Calculated properties

PET-OMat-S (machine-learned potential) predicts that δ-Al₃Pd₂ (+1% (11-20) biaxial strain) has an elastic strain energy of 2.181 meV per atom and an average in-plane stress (tensile positive) of 2.143 GPa.
SCAN+rVV10 gives black phosphorus (uniaxial [100] strain of -1.5%) an elastic strain energy of 2.790 meV per atom and a σ_uniaxial (tensile > 0) of -3.022 GPa.
MACE-MPA-0 (machine-learned potential) predicts that Ba₃Lu₄O₉ (space group R3) (-1.2% (10-10) biaxial strain) has an elastic strain energy of 3.142 meV per atom and an average in-plane stress (tensile positive) of -2.584 GPa.
DFT-r2SCAN predicts that γ-NOTa (-2.4% (001) biaxial strain, out-of-plane dimension fixed) has an elastic strain energy of 29.06 meV per atom and an average in-plane stress (tensile positive) of -14.95 GPa.
PET-OMat-S (machine-learned potential) predicts that MgGeP2 (space group P-4m2) (-0.5% uniaxial strain along [100]) has an elastic strain energy of 0.229 meV per atom and a σ_uniaxial (tensile > 0) of -0.580 GPa.
DFT-PBEsol predicts that C₂SiTi (space group R3m) (uniaxial [0001] strain of +1%) has an elastic strain energy of 1.114 meV per atom and a σ_uniaxial (tensile > 0) of 3.264 GPa.
rev-vdW-DF2 predicts that lead telluride (space group P6₃/mmc) (+1.2% (11-20) biaxial strain) has an elastic strain energy of 2.053 meV per atom and an average in-plane stress (tensile positive) of 0.745 GPa.
DFT-PBEsol predicts that Al₃AsPSb (space group C222) (-3% [010] uniaxial strain, lateral dimensions fixed) has an elastic strain energy of 6.972 meV per atom and a σ_uniaxial (tensile > 0) of -3.059 GPa.
r2SCAN+SOC gives BiCa (space group P6₃/mmc) (-0.8% (0001) biaxial strain) (remark: doubtful) an elastic strain energy of 1.126 meV per atom.
SevenNet-0 (machine-learned potential) gives Heusler FeCo2Ge (space group Fm-3m) (-1.2% uniaxial strain along [110]) an elastic strain energy of -1.466 meV per atom and a σ_uniaxial (tensile > 0) of 1.124 GPa.
r2SCAN+rVV10 gives Ag₂Cu₂Te₄Ti (space group I-42m) (+0.75% (001) biaxial strain) an elastic strain energy of 0.569 meV per atom and an average in-plane stress (tensile positive) of 0.463 GPa.
DFT-r2SCAN predicts that half-Heusler GeIrTa (-2% (110) biaxial strain) has an elastic strain energy of 17.09 meV per atom and an average in-plane stress (tensile positive) of -7.942 GPa.
BEEF-vdW predicts that ordered PbS₀.₆Se₀.₄ (space group R-3m) (uniaxial [0001] strain of -4.5%) has an elastic strain energy of 8.774 meV per atom and a σ_uniaxial (tensile > 0) of -2.033 GPa.
DFT-r2SCAN predicts that tin dioxide (space group Pbca) (+1.5% (001) biaxial strain, out-of-plane dimension fixed) has an elastic strain energy of 6.364 meV per atom and an average in-plane stress (tensile positive) of 5.393 GPa.
PET-OMAD-S+D3(BJ) (machine-learned potential) predicts that strontium stannate (space group Imma) (+6.75% shear deformation between [001] and [100]) has an elastic strain energy of 10.39 meV per atom and a stress in shear of 3.936 GPa.
DFT-PBEsol predicts that zinc-blende beryllium selenide (+4.5% shear deformation between [001] and [110]) has an elastic strain energy of 7.129 meV per atom and a stress in shear of 2.987 GPa.
AM05 predicts that hexagonal close-packed magnesium (uniaxial [11-20] strain of -3.6%) (remark: doubtful) has an elastic strain energy of 4.483 meV per atom.
PET-OMAD-S+D3(BJ) (machine-learned potential) predicts that ordered Bi₂Te₁.₅S₁.₅ (space group Pmn2₁) (+2.25% shear deformation between [010] and [100]) (remark: doubtful: it relaxed to a cell whose proportions differ from the given one's by over 8%) has an elastic strain energy of 0.617 meV per atom and a stress in shear of 0.329 GPa.
DFT-PBEsol predicts that GeLi₂S₂Se₂Sr (space group C2) (-2% (001) biaxial strain) has an elastic strain energy of 4.825 meV per atom and an average in-plane stress (tensile positive) of -1.792 GPa.
PET-OMAD-S (machine-learned potential) gives rock-salt lead selenide (-1.2% (110) biaxial strain) an elastic strain energy of 2.139 meV per atom and an average in-plane stress (tensile positive) of -1.025 GPa.
DFT-PBEsol predicts that Cu4SnSiS6 (space group Cm) (-3.6% biaxial strain in the (001) plane) has an elastic strain energy of 22.77 meV per atom and an average in-plane stress (tensile positive) of -5.566 GPa.
r2SCAN+D3(BJ)-ATM predicts that high-pressure delta-vanadium pentoxide (+3% (010) biaxial strain) has an elastic strain energy of 15.18 meV per atom and an average in-plane stress (tensile positive) of 7.746 GPa.
PET-OMat-S (machine-learned potential) gives fluorite-type cobalt disilicide (+2.25% shear deformation between [110] and [001]) an elastic strain energy of 1.889 meV per atom and a stress in shear of 2.035 GPa.
r2SCAN+rVV10 predicts that Bi₄S₇Sn (space group P-3m1) (uniaxial [11-20] strain of +2.4%) has an elastic strain energy of 3.261 meV per atom and a σ_uniaxial (tensile > 0) of 1.687 GPa.